DFT results

A Ga atom (neighbours O at 1.87, 1.87 and 1.91 Å; H at 1.51 Å; nearest metal In at 2.96 Å; 1.51 Å from the defect) at an O vacancy holding one H (charge -1; as H on metal; the missing O was bonded to 2 In and 1 Ga; nearest metals Zn at 1.7 Å, In at 2.0 Å, In at 2.5 Å, Zn at 3.0 Å and Ga at 3.5 Å) in amorphous InGaZnO₄ generated with a cooling rate of 270 K/ps was studied in HSE06 on r2SCAN geometries (remark: such values missed their lab check; a learned potential made the glass; it may ionize in a larger cell; metals trap two of the electrons, and in HSE06 such forms are almost never as stable as charge +1), where its ⁷¹Ga quadrupole coupling constant (C_Q) equals -39.9 MHz and its quadrupolar asymmetry parameter η_Q equals 0.34.